DFT results

formula  system  functional  remark  isotropic ⁹¹Zr hyperfine coupling a [MHz]
monoclinic zirconia  Ge_Zr–Al_Zr pair, charge 0, spin 1/2, about C1 symmetry, nucleus: Zr with 7 O at 2.03 to 2.29 Å, 2.21 Å from the atom with the most spin  DD-PBE0 on HSE06 geometries  a lower, rearranged state exists; the isotropic part is numerically unsure by about 3 MHz; the isotropic part lacks core polarization  3.44